Computed values

Task: estimate the PBE0-D3(BJ)//ωB97X-D3(BJ) result for the gas-phase dissociative ionization e⁻ + Ru(allyl)Br(CO)3 → Ru(allyl)Br(CO)2 + CO⁺ + 2 e⁻ (remark: not checked against measurements).
Answer: thermochemical threshold Eth(0 K) 15.55 eV

Q: What does ωB97M-V//ωB97X-D3(BJ) give for the gas-phase ion-pair formation e⁻ + Al(OEt)2 → Al(OEt)⁺ + OEt⁻ + e⁻ (remark: not checked against measurements)?
A: The thermochemical threshold Eth(0 K) is 9.65 eV.

Task: estimate the CCSD(T)//ωB97X-D3(BJ) result for the F-loss channel forming RuOF3⁻ in DEA to gaseous RuOF4 (remark: not checked against measurements; some of this molecule's thresholds have a large triples correction; a ground state's spin is unsure).
Answer: thermochemical threshold Eth(0 K) -0.58 eV

Task: estimate the CCSD(T)//ωB97X-D3(BJ) result for the reaction SbH2(NCO)(g) + e⁻ → SbH2⁺(g) + NCO⁻(g) + e⁻ (remark: not checked against measurements).
Answer: thermochemical threshold Eth(0 K) 8.21 eV

Task: estimate the B2GP-PLYP-D3(BJ)//ωB97X-D3(BJ) result for the gas-phase EI fragmentation NbI4 + e⁻ → [NbI3]⁺ + I + 2e⁻ (remark: not checked against measurements; includes a large, rough spin-orbit shift).
Answer: thermochemical threshold Eth(0 K) 10.28 eV

Task: estimate the ωB97M-V//ωB97X-D3(BJ) result for the reaction Ag(PH3)(g) + e⁻ → Ag⁻(g) + PH3⁺(g) + e⁻ (remark: not checked against measurements).
Answer: thermochemical threshold Eth(0 K) 8.92 eV

Q: What does PBE0-D3(BJ)//ωB97X-D3(BJ) give for the gas-phase dissociative electron attachment e⁻ + Mo(O)HCl → Mo(O)H⁻ + Cl (remark: not checked against measurements; a ground state's spin is unsure)?
A: The thermochemical threshold Eth(0 K) is 3.43 eV.

Task: estimate the r2SCAN-D4//ωB97X-D3(BJ) result for the Cl-loss channel forming SnCl2Br⁻ in DEA to gaseous SnCl3Br (remark: not checked against measurements).
Answer: thermochemical threshold Eth(0 K) -0.51 eV

Q: What does r2SCAN-D4//ωB97X-D3(BJ) give for the gas-phase ion-pair formation e⁻ + TiCl3(StBu) → TiCl3⁻ + StBu⁺ (rearranged) + e⁻ (remark: not checked against measurements)?
A: The thermochemical threshold Eth(0 K) is 7.38 eV.

Q: What does B2GP-PLYP-D3(BJ)//ωB97X-D3(BJ) give for the gas-phase dissociative electron attachment e⁻ + GeMe3(NCO) → GeMe3⁻ + NCO (remark: not checked against measurements)?
A: The thermochemical threshold Eth(0 K) is 3.53 eV.

Task: estimate the r2SCAN-D4//ωB97X-D3(BJ) result for the gas-phase dissociative electron attachment e⁻ + TaCl(OMe) → TaCl + OCH3⁻ (remark: not checked against measurements; a ground state's spin is unsure).
Answer: thermochemical threshold Eth(0 K) 4.17 eV

Task: estimate the r2SCAN-D4//ωB97X-D3(BJ) result for the gas-phase dissociative electron attachment e⁻ + ICN → CN⁻ + I (parent molecule: cyanogen iodide) (remark: not checked against measurements).
Answer: thermochemical threshold Eth(0 K) -0.45 eV

Task: estimate the ωB97M-V//ωB97X-D3(BJ) result for the ZnCl(AsH3) + Cl⁻ channel of DEA to gaseous ZnCl2(AsH3) (remark: not checked against measurements).
Answer: thermochemical threshold Eth(0 K) 0.93 eV

Q: What does ωB97M-V//ωB97X-D3(BJ) give for the gas-phase EI fragmentation RuS2 + e⁻ → [RuS]⁺ + S + 2e⁻ (remark: not checked against measurements; unsure, as CCSD(T) disagrees; a ground state's spin is unsure)?
A: The thermochemical threshold Eth(0 K) is 11.74 eV.

Q: What does B2GP-PLYP-D3(BJ)//ωB97X-D3(BJ) give for the gas-phase ion-pair formation e⁻ + SbCl2(OMe) → SbCl(OMe)⁺ + Cl⁻ + e⁻ (remark: not checked against measurements)?
A: The thermochemical threshold Eth(0 K) is 7.54 eV.

Q: What does ωB97M-V//ωB97X-D3(BJ) give for the gas-phase dissociative ionization e⁻ + TaCl3 → TaCl2 + Cl⁺ + 2 e⁻ (remark: not checked against measurements; a ground state's spin is unsure; spin-contaminated)?
A: The thermochemical threshold Eth(0 K) is 17.95 eV.

Task: estimate the r2SCAN-D4//ωB97X-D3(BJ) result for the gas-phase dissociative electron attachment e⁻ + BMe2(OH) → BMe(OH)⁻ + CH3 (remark: not checked against measurements).
Answer: thermochemical threshold Eth(0 K) 4.12 eV

Task: estimate the CCSD(T)//ωB97X-D3(BJ) result for dissociative attachment of a free electron to an isolated NiBr molecule producing Ni and Br⁻ (remark: not checked against measurements).
Answer: thermochemical threshold Eth(0 K) 0.12 eV

Q: What does PBE0-D3(BJ)//ωB97X-D3(BJ) give for the gas-phase dissociative electron attachment e⁻ + Zr(OiPr)4 → Zr(OiPr)3 + OiPr⁻ (remark: not checked against measurements)?
A: The thermochemical threshold Eth(0 K) is 3.15 eV.

Task: estimate the r2SCAN-D4//ωB97X-D3(BJ) result for the gas-phase dissociative electron attachment e⁻ + TaMe4 → TaMe3 + CH3⁻ (remark: not checked against measurements; a structure keeps a stray imaginary mode; a ground state's spin is unsure).
Answer: thermochemical threshold Eth(0 K) 3.03 eV

Task: estimate the ωB97M-V//ωB97X-D3(BJ) result for the gas-phase dissociative ionization e⁻ + InCl3(NMe3) → InCl3⁺ + NMe3 + 2 e⁻ (remark: not checked against measurements).
Answer: thermochemical threshold Eth(0 K) 12.60 eV

Q: What does ωB97M-V//ωB97X-D3(BJ) give for the process ZnHCl(g) + e⁻ → ZnCl(g) + H⁺(g) + 2e⁻ (remark: not checked against measurements)?
A: The thermochemical threshold Eth(0 K) is 16.88 eV.

Q: What does CCSD(T)//ωB97X-D3(BJ) give for dissociative attachment of a free electron to an isolated ZnS molecule producing Zn and S⁻ (remark: not checked against measurements)?
A: The thermochemical threshold Eth(0 K) is -0.61 eV.

Q: What does B2GP-PLYP-D3(BJ)//ωB97X-D3(BJ) give for the gas-phase electron-impact dissociative ionization W(C6H6)(CO)2 + e⁻ → C6H6⁺ + W(CO)2 + 2e⁻ (remark: not checked against measurements)?
A: The thermochemical threshold Eth(0 K) is 12.99 eV.